Simulation summary

HSE06 predicts that Cl at the O position complexed with Sr at the Zr position in baddeleyite (zirconium oxide) (charge -2, spin 1/2, on the O site with 3 Zr at a mean 2.09 Å, about C1 symmetry, nucleus: Zr with 7 O at 2.06 to 2.30 Å, 3.09 Å from the atom with the most spin) (remark: hardly checked against measurements for such a metal; the orbital term is left out, and may be large; the isotropic part lacks core polarization) has a ⁹¹Zr anisotropic hyperfine coupling constant b (A∥ = a + 2b) of -7.39 MHz.